DFT results

Task: estimate the r2SCAN result for Pd2NiGa (Fm-3m).
Answer: shortest Pd–Ga bond length 2.60 Å and shortest Pd–Ni bond length 2.60 Å

Task: estimate the r2SCAN result for TbVO4 (I41/amd).
Answer: B/G ratio 2.69, longitudinal elastic wave velocity (vl) 6.14 km/s, sound velocity vT (shear mode) 3.06 km/s, mean sound speed 3.44 km/s, θ_Debye 430 K and minimal lattice thermal conductivity (k_min) 1.2 W/(m K)

Q: What does r2SCAN+rVV10 shifted to the HSE06 gap give for C6H18N2O6P2 (P21/c)?
A: The refractive index n at 10° from [100] (λ = 589 nm) is 1.59, the refractive index along the b axis at 589 nm is 1.60 and the n (λ = 589 nm, E nearly ⊥ ab) is 1.61.

Q: What does r2SCAN shifted to the HSE06 gap give for Fr2NpO4 (I4/mmm)?
A: The absorption threshold for vertical transitions at α = 1 μm⁻¹ is 3.98 eV, the theoretical energy difference ΔE (absorption onset minus band gap) is 0.67 eV, the absorption threshold for vertical transitions at α = 10 μm⁻¹ is 4.05 eV, the coefficient of direct absorption for 589 nm light is 0.00 per μm and the photovoltaic efficiency limit of a 0.5 μm film from direct optical transitions is 0.1 %.

Task: estimate the r2SCAN result for spinel CuHf2S4.
Answer: DOS at EF with SOC 0.36 per eV per atom and cohesive energy Ec including the spin-orbit interaction 5.46 eV atom⁻¹

Task: estimate the r2SCAN result for YRu2AlC (Cmcm).
Answer: E_form -0.49 eV atom⁻¹

Task: estimate the r2SCAN result for Pt6ZnAl (P4/mmm).
Answer: unscreened Drude plasma energy 5.87 eV, lowest of the three principal unscreened plasma energies 5.72 eV, total solar absorptance of an opaque surface 37 %, light transmittance τv of a 10 nm layer 12 %, width of the hyperbolic region 0.00 eV and interband ε2 averaged over 800–2500 nm 26

Q: What does r2SCAN+rVV10 give for KVH2Cl8 (P-1)?
A: The number of electrons in occupied 3p states per Cl atom is 5.3 and the centre of gravity of the occupied Cl 3p states with respect to the top of the valence band is -1.81 eV.

Q: What does r2SCAN give for ScHfIrZn (F-43m)?
A: The DOS(EF) is 0.39 per eV per atom.

Task: estimate the r2SCAN+U+rVV10 result for Tutton salt Tl2Mn(SO4)2·6H2O.
Answer: me* 0.95 m0

Task: estimate the r2SCAN+rVV10 result for C18H22N2O10 (P-1).
Answer: number of electrons in occupied 2p states per C atom 2.6, centre of gravity of the occupied C 2p states with respect to the top of the valence band -5.08 eV, number of electrons in occupied 1s states per H atom 0.5, centre of gravity of the occupied H 1s states with respect to the top of the valence band -6.80 eV, number of electrons in occupied 2p states per O atom 4.7 and centre of gravity of the occupied O 2p states with respect to the top of the valence band -4.30 eV

Task: estimate the r2SCAN result for Tm6Ni2Sn (Immm).
Answer: Bader volume averaged over Tm sites 21.1 Å^3, Bader volume averaged over Ni sites 24.5 Å^3 and Bader volume averaged over Sn sites 40.4 Å^3

Task: estimate the r2SCAN+rVV10 result for CsTl2BiI6 (R3).
Answer: distance to the convex hull 74 meV/atom, cohesion energy 2.48 eV atom⁻¹, ρ 5.14 g/cm3 and ΔHf (incl. SOC) -0.737 eV atom⁻¹

Task: estimate the r2SCAN shifted to the HSE06 gap result for stannite Cu2HgGeS4 (I-42m).
Answer: refractive index in the long-wavelength limit 2.93, high-frequency dielectric constant ε∞ 8.58, optical constant n at 589 nm 3.15, long-wavelength Δn 0.076, birefringence value (Δn) at λ = 589 nm 0.051 and absorption threshold for vertical transitions at α = 1 μm⁻¹ 1.11 eV

Q: What does r2SCAN give for ordered Rb0.5Li0.5GaH4 (R-3)?
A: The m*_DOS (electrons) is 2.1 m0, the CB effective density of states at room temperature is 7.7e+19 cm^-3, the energy difference between the first and second conduction bands is 0.35 eV, the hole mass is 1.8 m0, the m*_DOS,h is 5.7 m0 and the valence band effective density of states Nv at room temperature is 3.4e+20 cm^-3.

Task: estimate the r2SCAN result for LaNiIn (P-62m).
Answer: absolute value of the nuclear quadrupole coupling constant of indium 33.6 MHz and highest NQR transition frequency for In 5.59 MHz